Relaxed structures from a DFT study of these cases:
- an N vacancy with added F near the interface of pseudomorphic Al0.25Ga0.75N on GaN(0001)
- an N vacancy near the interface of pseudomorphic Al0.25Ga0.75N on GaN(0001)

They can include metastable forms and reference structures, such as a clean host or a free molecule. Learned potentials proposed many of the starting structures, and made any amorphous part.

A periodic cell (Al20FGa140N160, net moment 1 μB), relaxed in r2SCAN:
321
Lattice="12.7344 0 0 0 11.0283 0 0 0 25.7721" pbc="T T T"
N 0.003 1.837 0.716
N 3.186 1.834 0.67
N 6.369 1.837 0.713
N 9.553 1.835 0.669
N 1.591 4.592 0.716
N 4.778 4.59 0.713
N 7.958 4.59 0.715
N 11.146 4.591 0.716
N 0.001 7.349 0.67
N 6.369 7.348 0.674
N 9.552 7.349 0.719
N 3.184 7.352 0.716
N 1.595 10.105 0.716
N 4.774 10.106 0.717
N 7.963 10.105 0.716
N 11.144 10.105 0.72
Ga 1.599 0.919 1.339
Ga 4.772 0.92 1.339
Ga 7.966 0.919 1.338
Ga 11.139 0.919 1.339
Ga 3.185 3.667 1.337
Ga 6.368 3.673 1.35
Ga 9.551 3.667 1.338
Ga 1.587 6.434 1.339
Ga 4.781 6.432 1.338
Ga 7.955 6.431 1.341
Ga 11.149 6.433 1.341
Ga 0.002 9.181 1.341
Ga 6.368 9.182 1.339
Ga 0.001 3.673 1.351
Ga 3.185 9.188 1.351
Ga 9.552 9.186 1.351
N 1.594 0.919 3.294
N 4.774 0.919 3.294
N 7.961 0.919 3.293
N 11.141 0.919 3.294
N 0 3.675 3.301
N 3.183 3.673 3.292
N 6.367 3.675 3.3
N 9.551 3.673 3.293
N 1.589 6.433 3.293
N 4.777 6.433 3.293
N 7.958 6.433 3.295
N 11.145 6.433 3.295
N 0 9.186 3.295
N 3.184 9.189 3.301
N 6.367 9.187 3.293
N 9.551 9.189 3.302
Ga 0 1.836 3.93
Ga 3.184 1.837 3.932
Ga 6.368 1.836 3.929
Ga 9.551 1.837 3.933
Ga 1.592 4.595 3.928
Ga 4.775 4.595 3.928
Ga 7.96 4.594 3.93
Ga 11.142 4.595 3.93
Ga 0 7.351 3.934
Ga 3.183 7.35 3.928
Ga 6.367 7.351 3.932
Ga 9.551 7.35 3.93
Ga 1.591 10.109 3.929
Ga 4.777 10.109 3.929
Ga 7.959 10.109 3.929
Ga 11.143 10.109 3.93
N 3.182 1.839 5.884
N 6.367 1.839 5.884
N 9.55 1.839 5.886
N 12.733 1.839 5.883
N 1.59 4.597 5.882
N 4.774 4.597 5.882
N 7.959 4.596 5.884
N 11.141 4.597 5.884
N -0.001 7.353 5.886
N 3.182 7.352 5.882
N 6.367 7.354 5.884
N 9.551 7.353 5.884
N 1.59 10.11 5.882
N 4.775 10.11 5.883
N 7.959 10.111 5.883
N 11.142 10.11 5.884
Ga 1.589 0.919 6.516
Ga 4.774 0.92 6.518
Ga 7.958 0.92 6.52
Ga 11.142 0.92 6.52
Ga -0.001 3.678 6.519
Ga 3.181 3.679 6.515
Ga 6.366 3.678 6.518
Ga 9.551 3.677 6.519
Ga 1.591 6.434 6.52
Ga 4.774 6.436 6.517
Ga 7.959 6.435 6.519
Ga 11.141 6.434 6.521
Ga -0.001 9.191 6.52
Ga 3.181 9.191 6.517
Ga 6.367 9.192 6.517
Ga 9.55 9.192 6.52
N 1.587 0.92 8.468
N 4.772 0.922 8.472
N 7.957 0.922 8.474
N 11.14 0.921 8.474
N 3.179 3.682 8.466
N 6.365 3.681 8.474
N 9.551 3.678 8.472
N 12.732 3.68 8.475
N 1.589 6.435 8.473
N 4.773 6.44 8.469
N 7.958 6.439 8.471
N 11.14 6.436 8.474
N 3.179 9.191 8.471
N 6.368 9.194 8.47
N 9.548 9.194 8.476
N 12.732 9.192 8.473
Ga 3.176 1.844 9.097
Ga 6.365 1.841 9.106
Ga 9.549 1.841 9.108
Ga 12.732 1.841 9.107
Ga 1.59 4.599 9.111
Ga 4.768 4.603 9.102
Ga 7.962 4.602 9.104
Ga 11.14 4.598 9.111
Ga 3.18 7.354 9.11
Ga 6.365 7.357 9.105
Ga 9.55 7.356 9.11
Ga 12.733 7.354 9.109
Ga 1.588 10.112 9.108
Ga 4.774 10.108 9.1
Ga 7.956 10.114 9.111
Ga 11.143 10.111 9.109
N 3.171 1.849 11.044
N 6.361 1.843 11.063
N 9.549 1.842 11.062
N 12.732 1.841 11.06
N 1.591 4.6 11.066
N 4.763 4.609 11.053
N 7.967 4.608 11.055
N 11.138 4.6 11.067
N 3.178 7.353 11.064
N 6.363 7.361 11.057
N 9.552 7.358 11.065
N 12.732 7.354 11.062
N 1.586 10.113 11.062
N 4.773 10.105 11.051
N 7.955 10.118 11.07
N 11.144 10.111 11.063
Ga 1.588 0.923 11.697
Ga 4.752 0.916 11.666
Ga 7.957 0.929 11.699
Ga 11.144 0.92 11.695
Ga 3.182 3.681 11.703
Ga 6.362 3.7 11.665
Ga 9.548 3.68 11.707
Ga 12.732 3.68 11.694
Ga 1.588 6.436 11.706
Ga 4.773 6.443 11.704
Ga 7.955 6.446 11.698
Ga 11.142 6.437 11.705
Ga 3.178 9.192 11.691
Ga 6.363 9.195 11.703
Ga 9.551 9.197 11.695
Ga 12.733 9.19 11.705
N 4.704 0.922 13.607
N 11.122 0.93 13.646
N 6.363 3.713 13.597
N 12.732 3.679 13.641
N 7.924 6.476 13.65
N 3.177 9.192 13.638
N 9.549 9.203 13.646
N 1.616 0.937 13.654
N 7.979 0.955 13.679
N 3.185 3.647 13.664
N 9.546 3.641 13.667
N 1.559 6.452 13.665
N 4.804 6.468 13.662
N 11.171 6.453 13.665
N -0.001 9.152 13.666
N 6.366 9.172 13.667
Ga 6.321 1.859 14.162
Ga 0.003 1.841 14.273
Al 3.172 1.842 14.258
Al 9.572 1.834 14.263
Ga 1.59 4.597 14.285
Ga 4.776 4.612 14.288
Ga 7.953 4.619 14.268
Ga 11.138 4.595 14.287
Al 12.733 7.35 14.271
Ga 3.178 7.357 14.283
Al 6.364 7.368 14.271
Ga 9.55 7.357 14.276
Ga 1.589 10.112 14.28
Ga 4.765 10.116 14.272
Ga 7.956 10.123 14.276
Ga 11.148 10.111 14.283
N 5.85 2.063 15.997
N 9.703 1.796 16.137
N 3.127 1.849 16.155
N 0.038 1.883 16.23
N 1.554 4.583 16.241
N 4.777 4.645 16.243
N 11.169 4.568 16.242
N 7.923 4.658 16.202
N -0.001 7.342 16.166
N 3.166 7.4 16.239
N 6.362 7.387 16.167
N 9.565 7.384 16.232
N 1.619 10.092 16.24
N 4.731 10.079 16.236
N 8.007 10.075 16.245
N 11.13 10.078 16.247
Al 0 3.679 16.842
Ga 3.184 3.685 16.843
Al 6.342 3.721 16.848
Ga 9.52 3.658 16.836
Ga 1.584 6.433 16.848
Ga 11.151 6.419 16.845
Ga 7.95 6.465 16.839
Al 9.588 9.148 16.849
Al 3.17 9.185 16.844
Ga 1.59 0.918 16.854
Ga 4.66 0.879 16.863
Ga 11.241 0.907 16.852
Ga 4.77 6.473 16.854
Ga 0.011 9.164 16.851
Ga 6.358 9.196 16.866
Ga 8.339 0.749 17.003
F 7.606 2.459 17.188
N 12.731 3.668 18.736
N 3.186 9.196 18.737
N 9.567 9.164 18.74
N 1.637 0.934 18.81
N 4.758 0.933 18.802
N 11.137 0.926 18.814
N 3.172 3.638 18.805
N 9.546 3.622 18.808
N 6.303 3.719 18.78
N 1.558 6.45 18.807
N 11.18 6.438 18.804
N 4.795 6.469 18.813
N 7.925 6.453 18.804
N 0.008 9.143 18.809
N 6.37 9.143 18.818
N 8.062 0.833 18.917
Ga 0.018 1.843 19.423
Al 3.193 1.843 19.414
Ga 6.399 1.849 19.392
Ga 1.579 4.589 19.411
Ga 4.748 4.612 19.436
Ga 7.936 4.585 19.406
Ga 11.141 4.578 19.409
Al 0.001 7.342 19.412
Al 6.362 7.341 19.417
Ga 9.557 7.334 19.417
Ga 3.177 7.365 19.417
Ga 1.601 10.104 19.417
Ga 4.776 10.1 19.423
Ga 11.147 10.093 19.422
Al 9.586 1.829 19.455
Ga 7.98 10.032 19.479
N 3.192 1.835 21.301
N 9.569 1.834 21.331
N 0.001 7.346 21.302
N 6.366 7.343 21.306
N 0.009 1.871 21.378
N 6.38 1.867 21.36
N 1.557 4.572 21.371
N 4.796 4.578 21.391
N 7.928 4.571 21.371
N 11.178 4.569 21.37
N 3.181 7.39 21.375
N 9.555 7.378 21.375
N 1.627 10.087 21.373
N 4.747 10.084 21.377
N 7.997 10.058 21.418
N 11.112 10.081 21.378
Ga 1.608 0.918 21.979
Ga 4.78 0.92 21.973
Ga 7.973 0.911 21.976
Ga 11.15 0.913 21.99
Al 0.001 3.672 21.979
Ga 3.179 3.665 21.983
Al 6.366 3.671 21.968
Ga 9.552 3.67 21.983
Ga 1.586 6.432 21.977
Ga 4.778 6.435 21.985
Ga 7.953 6.428 21.978
Ga 11.153 6.427 21.977
Ga 0.005 9.175 21.979
Al 3.185 9.188 21.981
Ga 6.363 9.167 21.996
Al 9.562 9.172 21.997
N 1.631 0.934 23.934
N 4.745 0.935 23.93
N 7.997 0.933 23.934
N 11.114 0.932 23.941
N 3.182 3.63 23.937
N 9.552 3.633 23.937
N 0.001 3.671 23.871
N 6.368 3.67 23.864
N 1.558 6.449 23.933
N 7.925 6.449 23.935
N 11.18 6.447 23.933
N 4.811 6.451 23.939
N 0.004 9.144 23.934
N 6.366 9.143 23.946
N 3.185 9.187 23.872
N 9.559 9.181 23.884
Ga 0.005 1.839 24.538
Al 3.188 1.833 24.544
Ga 6.372 1.838 24.533
Al 9.554 1.833 24.544
Ga 1.588 4.589 24.537
Ga 4.78 4.587 24.532
Ga 7.954 4.587 24.535
Ga 11.148 4.588 24.538
Al 0.002 7.347 24.545
Ga 9.553 7.346 24.541
Ga 3.184 7.353 24.537
Ga 1.598 10.103 24.537
Ga 4.772 10.105 24.538
Ga 7.966 10.101 24.537
Ga 11.145 10.1 24.543
Al 6.368 7.346 24.55

A periodic cell (Al20FGa140N160, net moment 1 μB), relaxed in r2SCAN:
321
Lattice="12.7344 0 0 0 11.0283 0 0 0 25.7721" pbc="T T T"
N 0.001 1.838 0.717
N 3.181 1.835 0.682
N 6.368 1.837 0.717
N 9.555 1.834 0.683
N 1.589 4.594 0.722
N 4.777 4.593 0.718
N 7.959 4.592 0.717
N 11.148 4.594 0.723
N 0.001 7.351 0.67
N 3.181 7.354 0.721
N 6.367 7.352 0.683
N 9.555 7.353 0.724
N 1.594 10.107 0.715
N 4.774 10.104 0.724
N 7.961 10.103 0.723
N 11.143 10.107 0.716
Ga 1.595 0.919 1.344
Ga 4.772 0.92 1.341
Ga 7.964 0.919 1.34
Ga 11.14 0.919 1.343
Ga 3.184 3.67 1.342
Ga 6.368 3.674 1.35
Ga 9.552 3.67 1.34
Ga 1.585 6.436 1.343
Ga 4.779 6.434 1.341
Ga 7.956 6.433 1.341
Ga 11.151 6.435 1.344
Ga 0.001 9.183 1.339
Ga 6.368 9.183 1.348
Ga 0.001 3.673 1.355
Ga 3.182 9.189 1.355
Ga 9.553 9.189 1.355
N 1.594 0.917 3.297
N 4.774 0.918 3.296
N 7.961 0.918 3.295
N 11.143 0.917 3.297
N 0.001 3.673 3.304
N 3.184 3.672 3.296
N 6.368 3.674 3.301
N 9.552 3.673 3.296
N 1.59 6.433 3.296
N 4.777 6.432 3.296
N 7.959 6.432 3.296
N 11.147 6.433 3.297
N 0.001 9.186 3.293
N 3.183 9.188 3.304
N 6.367 9.187 3.3
N 9.553 9.189 3.304
Ga 0.001 1.835 3.931
Ga 3.184 1.836 3.933
Ga 6.368 1.836 3.928
Ga 9.552 1.836 3.931
Ga 1.593 4.594 3.93
Ga 4.776 4.593 3.929
Ga 7.96 4.593 3.929
Ga 11.143 4.594 3.929
Ga 3.184 7.349 3.93
Ga 6.368 7.349 3.932
Ga 9.552 7.349 3.929
Ga 0.002 7.351 3.934
Ga 1.591 10.107 3.931
Ga 4.776 10.109 3.93
Ga 7.96 10.109 3.929
Ga 11.146 10.107 3.929
N 0.002 1.836 5.883
N 3.184 1.836 5.886
N 6.367 1.836 5.883
N 9.553 1.836 5.884
N 1.593 4.594 5.884
N 4.776 4.593 5.883
N 7.96 4.593 5.883
N 11.145 4.593 5.883
N 3.184 7.349 5.884
N 6.368 7.349 5.885
N 9.553 7.35 5.883
N 0.002 7.351 5.886
N 1.591 10.107 5.884
N 4.775 10.108 5.883
N 7.961 10.108 5.881
N 11.146 10.107 5.882
Ga 1.591 0.916 6.517
Ga 4.776 0.917 6.517
Ga 7.959 0.917 6.514
Ga 11.146 0.916 6.515
Ga 0.002 3.674 6.517
Ga 3.184 3.676 6.517
Ga 6.368 3.674 6.516
Ga 9.553 3.675 6.515
Ga 1.593 6.431 6.52
Ga 4.775 6.43 6.516
Ga 7.961 6.431 6.516
Ga 11.145 6.431 6.515
Ga 0.001 9.188 6.521
Ga 3.182 9.187 6.517
Ga 6.368 9.189 6.511
Ga 9.553 9.189 6.514
N 1.589 0.915 8.47
N 4.774 0.916 8.471
N 7.959 0.916 8.467
N 11.147 0.915 8.466
N 0.004 3.673 8.472
N 3.184 3.676 8.47
N 6.368 3.675 8.473
N 9.554 3.676 8.468
N 1.592 6.431 8.473
N 4.773 6.43 8.469
N 7.961 6.433 8.47
N 11.147 6.432 8.466
N 0.001 9.188 8.473
N 3.181 9.186 8.471
N 6.367 9.189 8.461
N 9.555 9.19 8.467
Ga 0.001 1.835 9.108
Ga 3.179 1.837 9.096
Ga 6.368 1.834 9.101
Ga 9.556 1.834 9.091
Ga 1.593 4.594 9.108
Ga 4.775 4.594 9.105
Ga 7.963 4.594 9.102
Ga 11.148 4.596 9.1
Ga 3.182 7.348 9.107
Ga 0.002 7.351 9.108
Ga 6.365 7.353 9.094
Ga 9.558 7.352 9.097
Ga 1.591 10.107 9.109
Ga 4.776 10.102 9.097
Ga 7.959 10.103 9.097
Ga 11.146 10.109 9.108
N 3.172 1.839 11.045
N 9.559 1.832 11.036
N 6.361 7.356 11.042
N 9.563 7.354 11.048
N 4.774 10.097 11.047
N 7.959 10.099 11.048
N -0.001 1.835 11.063
N 6.366 1.829 11.06
N 1.596 4.596 11.064
N 4.774 4.594 11.063
N 7.966 4.597 11.06
N 11.152 4.599 11.052
N 3.182 7.345 11.063
N 0.003 7.351 11.06
N 1.589 10.108 11.065
N 11.148 10.111 11.063
Ga 1.589 0.917 11.702
Ga 4.755 0.906 11.664
Ga 7.975 0.908 11.67
Ga 11.143 0.918 11.703
Ga 0.003 3.675 11.692
Ga 3.181 3.67 11.695
Ga 6.369 3.674 11.677
Ga 9.569 3.666 11.671
Ga 1.59 6.431 11.705
Ga 4.778 6.436 11.694
Ga 11.147 6.433 11.7
Ga 7.961 6.454 11.664
Ga 0 9.187 11.705
Ga 3.181 9.185 11.69
Ga 6.366 9.189 11.694
Ga 9.555 9.19 11.688
N 4.705 0.91 13.607
N 8.011 0.918 13.617
N 9.579 3.63 13.618
N 0.006 3.674 13.64
N 6.378 3.669 13.642
N 7.933 6.496 13.607
N 3.176 9.18 13.637
N 9.556 9.194 13.634
N 1.615 0.934 13.662
N 11.111 0.938 13.663
N 3.184 3.636 13.658
N 1.561 6.446 13.665
N 11.175 6.449 13.66
N 4.808 6.452 13.657
N 6.364 9.16 13.655
N 12.732 9.152 13.665
Ga 6.353 1.764 14.153
Ga 4.766 4.599 14.246
Ga 8.017 4.642 14.153
Al 3.177 1.83 14.258
Al 9.546 1.84 14.262
Ga 12.73 1.837 14.284
Ga 1.592 4.592 14.285
Ga 11.15 4.593 14.282
Ga 3.181 7.348 14.284
Al 0 7.351 14.27
Al 6.371 7.359 14.256
Ga 9.558 7.362 14.275
Ga 1.589 10.106 14.281
Ga 4.766 10.099 14.274
Ga 7.963 10.106 14.279
Ga 11.142 10.113 14.283
N 6.319 1.762 16.059
N 8.001 4.67 16.059
N 3.175 1.833 16.156
N 9.527 1.851 16.162
N 12.728 1.874 16.24
N 1.576 4.571 16.241
N 4.849 4.551 16.239
N 11.181 4.578 16.237
N 0.004 7.353 16.165
N 3.192 7.371 16.241
N 6.367 7.355 16.154
N 9.561 7.402 16.232
N 1.621 10.088 16.238
N 4.734 10.075 16.232
N 7.989 10.088 16.236
N 11.11 10.1 16.24
Al 6.471 3.615 16.395
Ga 1.591 0.921 16.845
Ga 4.763 0.91 16.817
Ga 7.929 0.932 16.846
Ga 11.117 0.935 16.843
Al 0.002 3.676 16.841
Ga 3.201 3.657 16.845
Ga 9.527 3.694 16.846
Ga 1.587 6.432 16.847
Ga 4.799 6.425 16.844
Ga 7.961 6.444 16.817
Ga 11.15 6.436 16.843
Al 3.18 9.181 16.838
Ga 6.366 9.183 16.842
Al 9.55 9.197 16.841
Ga 12.729 9.186 16.845
F 7.369 3.094 17.763
N 12.732 3.676 18.733
N 3.178 9.203 18.73
N 9.551 9.179 18.734
N 1.627 0.945 18.803
N 7.98 0.898 18.831
N 11.101 0.942 18.804
N 4.756 0.951 18.79
N 3.16 3.644 18.804
N 9.574 3.664 18.83
N 7.919 6.43 18.79
N 1.553 6.457 18.806
N 4.787 6.469 18.804
N 11.178 6.455 18.803
N 6.363 9.139 18.804
N 12.732 9.158 18.803
Al 3.189 1.842 19.412
Al 9.539 1.842 19.413
Ga 12.729 1.846 19.409
N 6.269 3.73 19.448
Ga 1.563 4.595 19.413
Ga 11.159 4.596 19.423
Al 6.364 7.34 19.413
Ga 3.167 7.382 19.412
Ga 9.55 7.351 19.407
Al 12.73 7.359 19.409
Ga 1.592 10.115 19.409
Ga 4.771 10.107 19.406
Ga 7.967 10.084 19.422
Ga 11.131 10.108 19.409
Ga 6.367 1.788 19.518
Ga 7.999 4.617 19.518
Ga 4.647 4.668 19.494
N 3.189 1.837 21.305
N 9.547 1.838 21.31
N 6.369 7.345 21.306
N 0 7.354 21.299
N 0 1.877 21.369
N 1.554 4.575 21.372
N 11.188 4.578 21.382
N 3.178 7.396 21.371
N 9.555 7.39 21.369
N 1.622 10.093 21.367
N 4.738 10.084 21.367
N 7.996 10.073 21.383
N 11.11 10.091 21.369
N 6.369 1.82 21.47
N 4.761 4.603 21.455
N 7.973 4.599 21.47
Ga 1.596 0.923 21.974
Ga 4.756 0.903 22.012
Ga 7.982 0.899 22.011
Ga 11.136 0.922 21.975
Al 0.001 3.675 21.983
Ga 3.159 3.658 22.01
Al 6.369 3.673 21.964
Ga 9.576 3.663 22.012
Ga 1.583 6.437 21.977
Ga 11.151 6.436 21.979
Ga 4.776 6.463 22.009
Ga 7.962 6.455 22.013
Ga -0.001 9.184 21.973
Al 3.178 9.193 21.977
Ga 6.366 9.18 21.98
Al 9.556 9.184 21.98
N 1.625 0.938 23.932
N 11.111 0.936 23.933
N 0.002 3.674 23.875
N 6.365 3.675 23.873
N 1.557 6.451 23.934
N 11.178 6.452 23.936
N 0.001 9.148 23.93
N 3.182 9.19 23.87
N 6.365 9.15 23.938
N 9.555 9.187 23.873
N 4.73 0.931 23.96
N 8.005 0.93 23.961
N 3.175 3.629 23.956
N 9.562 3.628 23.961
N 4.809 6.463 23.957
N 7.925 6.464 23.961
Ga 0.001 1.84 24.537
Ga 6.368 1.841 24.533
Ga 1.584 4.593 24.546
Ga 4.781 4.591 24.536
Ga 7.955 4.59 24.534
Ga 11.152 4.593 24.546
Al 0.001 7.352 24.544
Ga 3.178 7.359 24.544
Ga 9.557 7.357 24.548
Ga 1.594 10.107 24.535
Ga 4.769 10.1 24.547
Ga 7.966 10.099 24.545
Ga 11.141 10.106 24.536
Al 3.178 1.832 24.561
Al 9.558 1.832 24.561
Al 6.368 7.357 24.562

A periodic cell (Al20FGa140N160, net moment 1 μB), relaxed in r2SCAN:
321
Lattice="12.7344 0 0 0 11.0283 0 0 0 25.7721" pbc="T T T"
N 0 1.842 0.718
N 3.181 1.839 0.67
N 6.364 1.839 0.719
N 9.549 1.84 0.663
N 1.584 4.595 0.715
N 4.769 4.598 0.723
N 7.952 4.597 0.715
N 11.138 4.594 0.711
N 3.178 7.356 0.716
N 6.357 7.358 0.683
N 9.551 7.357 0.727
N 12.731 7.351 0.671
N 1.59 10.109 0.715
N 4.769 10.111 0.715
N 7.958 10.109 0.716
N 11.139 10.107 0.72
Ga 1.595 0.922 1.341
Ga 4.767 0.923 1.342
Ga 7.963 0.924 1.338
Ga 11.135 0.924 1.336
Ga 3.176 3.67 1.342
Ga 9.545 3.671 1.337
Ga 1.583 6.436 1.34
Ga 4.773 6.439 1.347
Ga 7.949 6.439 1.34
Ga 11.146 6.435 1.342
Ga 6.363 9.191 1.344
Ga 12.732 9.184 1.341
Ga 6.363 3.677 1.35
Ga 12.728 3.677 1.351
Ga 3.18 9.192 1.351
Ga 9.548 9.194 1.357
N 1.592 0.919 3.295
N 4.771 0.919 3.296
N 7.959 0.92 3.294
N 11.138 0.92 3.292
N 3.18 3.673 3.296
N 6.364 3.676 3.301
N 9.548 3.673 3.292
N 12.731 3.676 3.301
N 1.588 6.433 3.295
N 4.773 6.434 3.299
N 7.954 6.434 3.295
N 11.142 6.432 3.296
N 3.182 9.19 3.302
N 6.365 9.19 3.298
N 9.548 9.191 3.306
N 12.733 9.187 3.295
Ga 3.181 1.837 3.935
Ga 6.365 1.837 3.93
Ga 9.549 1.837 3.933
Ga 12.732 1.836 3.929
Ga 1.589 4.595 3.931
Ga 4.772 4.594 3.931
Ga 7.957 4.595 3.93
Ga 11.138 4.594 3.931
Ga 3.18 7.351 3.933
Ga 6.365 7.352 3.935
Ga 9.548 7.35 3.93
Ga 12.732 7.351 3.935
Ga 1.589 10.108 3.931
Ga 4.773 10.11 3.932
Ga 7.956 10.111 3.933
Ga 11.142 10.11 3.93
N -0.001 1.835 5.883
N 3.183 1.835 5.887
N 6.366 1.835 5.884
N 9.55 1.835 5.886
N 1.591 4.593 5.885
N 4.774 4.593 5.885
N 7.958 4.592 5.884
N 11.141 4.592 5.885
N -0.001 7.349 5.887
N 3.182 7.35 5.886
N 6.366 7.35 5.887
N 9.55 7.349 5.885
N 1.591 10.107 5.884
N 4.774 10.107 5.886
N 7.957 10.107 5.886
N 11.142 10.107 5.884
Ga 1.591 0.916 6.519
Ga 4.775 0.916 6.521
Ga 7.957 0.916 6.521
Ga 11.142 0.916 6.519
Ga 3.183 3.674 6.52
Ga 6.366 3.673 6.52
Ga 9.549 3.673 6.52
Ga 12.733 3.673 6.519
Ga 1.591 6.43 6.52
Ga 4.774 6.43 6.521
Ga 7.958 6.43 6.52
Ga 11.141 6.43 6.52
Ga -0.001 9.188 6.519
Ga 3.182 9.188 6.521
Ga 6.366 9.188 6.521
Ga 9.55 9.187 6.519
N 1.593 0.914 8.471
N 4.776 0.914 8.473
N 7.958 0.914 8.474
N 11.142 0.914 8.472
N 0 3.671 8.474
N 3.185 3.671 8.473
N 6.367 3.672 8.476
N 9.55 3.672 8.474
N 1.593 6.429 8.472
N 4.775 6.428 8.474
N 7.958 6.428 8.473
N 11.142 6.429 8.473
N 0.001 9.186 8.472
N 3.184 9.186 8.476
N 6.366 9.185 8.474
N 9.55 9.185 8.474
Ga 0.001 1.831 9.105
Ga 3.184 1.833 9.107
Ga 6.366 1.832 9.109
Ga 9.551 1.833 9.107
Ga 1.594 4.592 9.107
Ga 4.775 4.591 9.111
Ga 7.96 4.591 9.11
Ga 11.142 4.591 9.108
Ga 0.001 7.348 9.105
Ga 3.184 7.347 9.11
Ga 6.367 7.347 9.108
Ga 9.55 7.346 9.107
Ga 1.591 10.105 9.11
Ga 4.777 10.105 9.111
Ga 7.958 10.104 9.109
Ga 11.144 10.104 9.107
N 0.004 1.826 11.057
N 3.185 1.831 11.059
N 6.367 1.83 11.063
N 9.552 1.829 11.059
N 1.598 4.592 11.06
N 4.775 4.591 11.066
N 7.962 4.59 11.065
N 11.143 4.59 11.063
N 0.004 7.347 11.055
N 3.185 7.345 11.064
N 6.369 7.345 11.06
N 9.549 7.342 11.062
N 1.591 10.105 11.065
N 4.779 10.104 11.066
N 7.957 10.101 11.063
N 11.146 10.1 11.06
Ga 1.595 0.913 11.703
Ga 4.775 0.914 11.704
Ga 7.958 0.91 11.696
Ga 11.146 0.909 11.694
Ga 0.006 3.666 11.68
Ga 3.185 3.667 11.7
Ga 6.368 3.669 11.692
Ga 9.552 3.666 11.698
Ga 1.592 6.428 11.7
Ga 4.777 6.429 11.702
Ga 7.958 6.427 11.704
Ga 11.146 6.432 11.693
Ga 0.002 9.182 11.702
Ga 3.185 9.185 11.693
Ga 6.367 9.18 11.703
Ga 9.552 9.182 11.689
N 11.12 0.921 13.649
N 0.012 3.662 13.622
N 6.369 3.669 13.641
N 11.178 6.454 13.648
N 3.185 9.185 13.639
N 9.554 9.178 13.635
N 1.625 0.93 13.662
N 4.747 0.93 13.663
N 7.985 0.922 13.651
N 3.185 3.631 13.657
N 9.556 3.629 13.66
N 1.564 6.445 13.659
N 4.806 6.447 13.659
N 7.929 6.439 13.667
N 0.005 9.148 13.66
N 6.366 9.142 13.662
Al 9.555 1.811 14.239
Ga 11.164 4.596 14.239
Ga 0.001 1.828 14.277
Al 3.185 1.83 14.266
Ga 6.37 1.829 14.281
Ga 1.596 4.588 14.272
Ga 4.772 4.591 14.27
Ga 7.961 4.582 14.274
Al 0.005 7.347 14.263
Ga 3.184 7.348 14.279
Al 6.367 7.342 14.268
Ga 9.554 7.342 14.277
Ga 1.594 10.104 14.28
Ga 4.776 10.103 14.28
Ga 7.961 10.094 14.272
Ga 11.145 10.097 14.278
N 9.555 1.794 16.117
N 3.185 1.831 16.16
N 6.371 1.87 16.238
N 12.732 1.863 16.235
N 1.567 4.574 16.225
N 4.795 4.58 16.218
N 11.213 4.589 16.177
N 0.005 7.347 16.157
N 6.368 7.336 16.165
N 3.183 7.387 16.236
N 9.551 7.367 16.238
N 1.624 10.087 16.236
N 4.746 10.086 16.235
N 7.993 10.063 16.221
N 11.113 10.07 16.233
N 7.939 4.555 16.251
Ga 9.598 3.644 16.719
Ga 1.598 0.917 16.843
Ga 4.773 0.919 16.846
Ga 7.971 0.895 16.828
Ga 11.136 0.901 16.848
Al 0.011 3.668 16.826
Ga 3.18 3.663 16.832
Al 6.345 3.676 16.831
Ga 1.588 6.43 16.838
Ga 4.775 6.432 16.842
Ga 7.955 6.419 16.836
Ga 11.157 6.426 16.831
Ga 0.004 9.175 16.842
Al 3.184 9.189 16.838
Ga 6.367 9.175 16.835
Al 9.553 9.171 16.838
N 10.072 3.44 18.553
N 0.055 3.661 18.72
N 6.213 3.714 18.703
N 3.184 9.197 18.731
N 9.555 9.152 18.732
N 1.63 0.929 18.8
N 4.746 0.944 18.801
N 7.996 0.855 18.763
N 11.139 0.864 18.803
N 3.144 3.625 18.79
N 1.561 6.448 18.8
N 4.789 6.463 18.806
N 7.907 6.466 18.805
N 11.187 6.46 18.795
N 0.016 9.135 18.798
N 6.352 9.153 18.791
Al 3.183 1.832 19.405
Al 9.576 1.789 19.41
Ga 12.733 1.824 19.403
Ga 6.397 1.853 19.396
Ga 1.592 4.592 19.414
Ga 4.674 4.604 19.413
Ga 11.256 4.63 19.421
Ga 9.558 7.342 19.426
Al 0.012 7.353 19.407
Ga 3.171 7.375 19.41
Al 6.328 7.392 19.412
Ga 1.597 10.105 19.408
Ga 4.766 10.121 19.405
Ga 7.966 10.075 19.399
Ga 11.148 10.065 19.414
Ga 7.575 4.764 19.565
F 8.316 3.059 19.745
N 3.185 1.842 21.296
N 9.613 1.791 21.339
N 12.73 7.343 21.297
N 6.349 7.375 21.301
N 0.01 1.872 21.366
N 6.371 1.889 21.369
N 1.545 4.577 21.371
N 4.779 4.585 21.375
N 11.158 4.577 21.362
N 3.174 7.396 21.369
N 9.546 7.396 21.379
N 1.623 10.089 21.367
N 4.736 10.101 21.365
N 7.991 10.086 21.365
N 11.121 10.069 21.374
N 7.853 4.678 21.479
Ga 1.604 0.922 21.971
Ga 4.775 0.933 21.97
Ga 7.981 0.926 21.966
Ga 11.167 0.898 21.995
Ga 3.163 3.666 21.984
Al 6.329 3.682 22.018
Ga 9.517 3.66 21.952
Al 12.723 3.667 21.976
Ga 1.58 6.435 21.977
Ga 4.77 6.446 21.982
Ga 11.14 6.439 21.983
Ga 7.935 6.508 22.04
Ga 0.005 9.172 21.978
Al 3.181 9.196 21.974
Ga 6.359 9.204 21.977
Al 9.554 9.198 21.979
N 1.627 0.94 23.93
N 4.737 0.943 23.93
N 7.99 0.941 23.93
N 11.118 0.933 23.95
N 3.172 3.637 23.937
N 9.536 3.641 23.918
N 6.347 3.676 23.897
N 12.724 3.676 23.867
N 1.553 6.453 23.932
N 4.806 6.459 23.938
N 11.171 6.455 23.935
N 0.001 9.146 23.934
N 3.181 9.193 23.867
N 6.361 9.158 23.934
N 9.55 9.195 23.872
N 7.918 6.481 23.978
Ga 0.003 1.842 24.54
Al 3.181 1.838 24.545
Ga 6.364 1.838 24.541
Al 9.551 1.839 24.533
Ga 1.577 4.593 24.536
Ga 4.763 4.599 24.548
Ga 7.946 4.601 24.534
Ga 11.133 4.591 24.53
Ga 3.177 7.361 24.536
Al 12.732 7.351 24.546
Ga 1.593 10.108 24.534
Ga 4.766 10.114 24.535
Ga 7.961 10.112 24.535
Ga 11.141 10.105 24.542
Al 6.354 7.367 24.563
Ga 9.554 7.369 24.553
